DFT results

- elementary step SiCl3N(C(CH3)(NCH3))(CH3)* → SiCl3* + Me-amd* on Ni/Si-terminated NiSi(010), axis setting b < a < c, Me-amd: N,N'-dimethylacetamidinate: rev-vdW-DF2 (remark: the saddle is mainly another motion than the bond's breaking) transition-state N–Si bond length for the bond being broken 1.88 Å, magnitude of the imaginary vibrational wavenumber at the saddle point, slab kept rigid 66 cm-1, net Bader charge on the adsorbate in the activated complex -0.59 e, zero-point vibrational energy correction to the forward reaction barrier -0.02 eV